At the r2SCAN level, Mg at the Σ3 (112)[1-10] symmetric tilt grain boundary in fcc Rh (substituting for Rh 1.4 Å from the boundary plane, one solute atom per 0.71 nm²) (remark: this method missed its lab check) shows an E_seg vs. substitutional solute in bulk Rh (E_seg < 0: segregation favored) of 0.02 eV.